Simulation summary

zirconium niobium carbide ZrNb2C2 [#71]
functional: PBEsol
remark: without LO-TO splitting
highest optical phonon frequency at Γ: 629 cm^-1

Na2PdF3Cl [#38]
functional: SevenNet-0 (machine-learned potential)
remark: without LO-TO splitting
highest optical phonon frequency at Γ: 471 cm^-1

Pd3Co4Ru intermetallic [#8]
functional: PET-OMat-S (machine-learned potential)
remark: without LO-TO splitting
highest optical phonon frequency at Γ: 250 cm^-1

AuIn3P2Te2 [#115]
functional: PBEsol+D3(BJ)
remark: without LO-TO splitting
highest optical phonon frequency at Γ: 310 cm^-1

spinel-type Li2MoO4
functional: SevenNet-l3i5 (machine-learned potential)
remark: without LO-TO splitting
highest optical phonon frequency at Γ: 853 cm^-1

barium strontium magnesium telluride Ba2SrMgTe4 [#10]
functional: PET-OMat-S (machine-learned potential)
remark: without LO-TO splitting
highest optical phonon frequency at Γ: 161 cm^-1

Nb2Pt2Se5Te3 [#156]
functional: r²SCAN+rVV10
remark: without LO-TO splitting
highest optical phonon frequency at Γ: 277 cm^-1

Fe2Ni12InGa intermetallic [#139]
functional: PET-OMat-S (machine-learned potential)
remark: without LO-TO splitting
highest optical phonon frequency at Γ: 286 cm^-1

CmPt2 [#227], at 3 GPa
functional: r²SCAN
remark: without LO-TO splitting
highest optical phonon frequency at Γ: 228 cm^-1

Ti5Ru3Ga2 intermetallic [#156]
functional: PET-OMat-S (machine-learned potential)
remark: without LO-TO splitting
highest optical phonon frequency at Γ: 289 cm^-1

indium gallium aluminum phosphide In2GaAl2P5 [#119]
functional: MACE-MPA-0 (machine-learned potential)
remark: without LO-TO splitting
highest optical phonon frequency at Γ: 415 cm^-1

TaAlRu [Pmma]
functional: PET-OMAD-S (machine-learned potential)
remark: without LO-TO splitting
highest optical phonon frequency at Γ: 376 cm^-1